Computed values

Ag3Al5 (space group Fmm2) by EAM (force field) → shear modulus (Hill average) 28.61 GPa, Young's modulus (Hill average) 78.57 GPa, Poisson's ratio (Hill average) 0.373, longitudinal speed of sound in a polycrystal 4.975 km/s, transverse speed of sound in a polycrystal 2.239 km/s, elastic Debye temperature 294.3 K
NaVCl6 (space group R-3) by PET-OMAD-S (machine-learned potential) → shear modulus (Hill average) 3.26 GPa, Young's modulus (Hill average) 8.40 GPa, elastic constant C11 6.73 GPa, elastic constant C12 2.81 GPa, elastic constant C13 6.67 GPa, elastic constant C33 30.57 GPa
PdO2F2 (space group P-1) by rVV10 → shear modulus (Hill average) 16.92 GPa, Young's modulus (Hill average) 43.51 GPa, Poisson's ratio (Hill average) 0.286
Mg3Zn4Te7 (space group R3m) by SevenNet-l3i5 (machine-learned potential) → shear modulus (Hill average) 16.08 GPa, Young's modulus (Hill average) 42.37 GPa, elastic constant C11 64.93 GPa, elastic constant C12 27.74 GPa, elastic constant C13 23.06 GPa, elastic constant C33 70.64 GPa
Ba2GaTe4 (space group P2_1/m) by PET-OMat-S (machine-learned potential) → shear modulus (Hill average) 13.03 GPa, Young's modulus (Hill average) 32.99 GPa, highest zone-centre vibration of the computed cell 208.8 cm⁻¹, Poisson's ratio (Hill average) 0.266, longitudinal speed of sound in a polycrystal 2.771 km/s, transverse speed of sound in a polycrystal 1.564 km/s
HfTi3N4 (space group Pmmm) by PET-OMAD-S (machine-learned potential) → shear modulus (Hill average) 152.1 GPa, Young's modulus (Hill average) 378.5 GPa, Poisson's ratio (Hill average) 0.244, longitudinal speed of sound in a polycrystal 7.526 km/s, transverse speed of sound in a polycrystal 4.377 km/s, elastic Debye temperature 673.6 K
Pt3Pd3Ge2Si (space group Amm2) by MACE-MPA-0 (machine-learned potential) → shear modulus (Hill average) 44.73 GPa, Young's modulus (Hill average) 124.4 GPa, Poisson's ratio (Hill average) 0.390, longitudinal speed of sound in a polycrystal 4.355 km/s, transverse speed of sound in a polycrystal 1.849 km/s, elastic Debye temperature 251.2 K
BaRhCu2 (space group R3m) by PET-MAD-S 1.6 (machine-learned potential) → shear modulus (Hill average) 25.06 GPa, Young's modulus (Hill average) 66.65 GPa, elastic constant C11 141.2 GPa, elastic constant C12 59.48 GPa, elastic constant C13 28.92 GPa, elastic constant C33 93.48 GPa
Ti3W5 (space group Im-3m) by PET-OMAD-S (machine-learned potential) → shear modulus (Hill average) 46.86 GPa, Young's modulus (Hill average) 130.8 GPa, elastic constant C11 271.2 GPa, elastic constant C12 178.2 GPa, elastic constant C44 47.07 GPa, Poisson's ratio (Hill average) 0.396
CaPtPb2O6 (space group Cmmm) by DFT-HSE06 → shear modulus (Hill average) 60.19 GPa, Young's modulus (Hill average) 158.9 GPa, Poisson's ratio (Hill average) 0.320, longitudinal speed of sound in a polycrystal 5.040 km/s, transverse speed of sound in a polycrystal 2.591 km/s, elastic Debye temperature 360.1 K
Fe2Co4NiPtB4 (space group Amm2) by PET-OMat-S (machine-learned potential) → shear modulus (Hill average) 84.76 GPa, Young's modulus (Hill average) 227.9 GPa, highest zone-centre vibration of the computed cell 528.0 cm⁻¹, Poisson's ratio (Hill average) 0.345, longitudinal speed of sound in a polycrystal 6.110 km/s, transverse speed of sound in a polycrystal 2.975 km/s
CdCoNiPb (space group F-43m) by SevenNet-0 (machine-learned potential) → shear modulus (Hill average) 16.47 GPa, Young's modulus (Hill average) 47.06 GPa, elastic constant C11 116.1 GPa, elastic constant C12 106.4 GPa, elastic constant C44 34.95 GPa, Poisson's ratio (Hill average) 0.428
Na2YAgI2Br4 (space group P1) by MACE-MPA-0 (machine-learned potential) → shear modulus (Hill average) 4.71 GPa, Young's modulus (Hill average) 12.36 GPa, highest zone-centre vibration of the computed cell 190.2 cm⁻¹, Poisson's ratio (Hill average) 0.312, longitudinal speed of sound in a polycrystal 2.124 km/s, transverse speed of sound in a polycrystal 1.110 km/s
MgRhCu2 (space group I4/mmm) by MACE-MPA-0 (machine-learned potential) (remark: doubtful: it relaxed to a cell whose proportions differ from the given one's by over 8%) → shear modulus (Hill average) 43.52 GPa, Young's modulus (Hill average) 116.1 GPa, elastic constant C11 142.7 GPa, elastic constant C12 101.0 GPa, elastic constant C13 104.5 GPa, elastic constant C33 144.9 GPa
TiTaZrAl5 (space group P4/mmm) by PET-OMat-S (machine-learned potential) → shear modulus (Hill average) 62.66 GPa, Young's modulus (Hill average) 158.8 GPa, elastic constant C11 165.6 GPa, elastic constant C12 97.64 GPa, elastic constant C13 77.20 GPa, elastic constant C33 185.6 GPa
Bi3SbGe2O10 (space group P1) by DFT-PBEsol → shear modulus (Hill average) 41.32 GPa, Young's modulus (Hill average) 102.1 GPa, highest zone-centre vibration of the computed cell 806.7 cm⁻¹, energy of mixing from Bi2GeO5 and Sb2GeO5 in the Cmc21 structure 1.648 meV/atom, Poisson's ratio (Hill average) 0.235, longitudinal speed of sound in a polycrystal 3.958 km/s
SrCuAs (space group P63/mmc) by DFT-r2SCAN → shear modulus (Hill average) 46.08 GPa, Young's modulus (Hill average) 111.6 GPa, elastic constant C11 151.4 GPa, elastic constant C12 36.23 GPa, elastic constant C13 31.25 GPa, elastic constant C33 94.72 GPa
PdSnSe2 (space group R-3m) by PET-OMAD-S (machine-learned potential) → shear modulus (Hill average) 28.90 GPa, Young's modulus (Hill average) 77.74 GPa, elastic constant C11 121.6 GPa, elastic constant C12 61.64 GPa, elastic constant C13 71.31 GPa, elastic constant C33 101.0 GPa
ZrIrNiSi2 (space group I-4m2) by SevenNet-0 (machine-learned potential) → shear modulus (Hill average) 42.01 GPa, Young's modulus (Hill average) 117.3 GPa, elastic constant C11 225.2 GPa, elastic constant C12 151.6 GPa, elastic constant C13 169.4 GPa, elastic constant C33 278.8 GPa
Zr5NbC2N4 (space group P-6m2) by PET-OMAD-S (machine-learned potential) → shear modulus (Hill average) 141.4 GPa, Young's modulus (Hill average) 350.9 GPa, elastic constant C11 425.5 GPa, elastic constant C12 140.4 GPa, elastic constant C13 105.6 GPa, elastic constant C33 478.1 GPa
CaLaAl2Si2 (space group P-3m1) by PET-OMAD-S (machine-learned potential) → shear modulus (Hill average) 38.27 GPa, Young's modulus (Hill average) 95.27 GPa, elastic constant C11 130.8 GPa, elastic constant C12 49.93 GPa, elastic constant C13 40.30 GPa, elastic constant C33 69.32 GPa
ZnScAlSSe3 (space group P1) by SevenNet-l3i5 (machine-learned potential) → shear modulus (Hill average) 12.30 GPa, Young's modulus (Hill average) 32.26 GPa, Poisson's ratio (Hill average) 0.312, longitudinal speed of sound in a polycrystal 3.514 km/s, transverse speed of sound in a polycrystal 1.837 km/s, elastic Debye temperature 205.3 K
VWAgPt (space group Pmmm) by PET-OMat-S (machine-learned potential) → shear modulus (Hill average) 76.21 GPa, Young's modulus (Hill average) 203.9 GPa, Poisson's ratio (Hill average) 0.338, longitudinal speed of sound in a polycrystal 4.628 km/s, transverse speed of sound in a polycrystal 2.291 km/s, elastic Debye temperature 307.9 K
SrCa2S3 (space group P-3m1) by MACE-MPA-0+D3(BJ) (machine-learned potential) → shear modulus (Hill average) 39.11 GPa, Young's modulus (Hill average) 96.01 GPa, elastic constant C11 107.5 GPa, elastic constant C12 30.00 GPa, elastic constant C13 38.51 GPa, elastic constant C33 99.37 GPa